Calculated properties

bare, unpassivated (110) RuAl, surface Ru atom (bonded to 6 Al and 4 Ru, and to Br of the adsorbate; 0.1 Å above the adsorbate-free surface's top heavy atom; one of 2 alike) beside reacted HBr (split into Br (on Al and Ru) and H (on Ru)), coverage 1.00 × 10¹⁴ cm⁻² by r2SCAN+rVV10 (remark: other products may be lower) → distance from Ru to its nearest bonded Al neighbour 2.55 angstrom, Ru-Al bond length (max) 2.64 angstrom, d_min(Ru–Ru) 2.96 angstrom, d_max(Ru–Ru) 3.04 angstrom, length of the Ru-Br bond to the adsorbed species 2.58 angstrom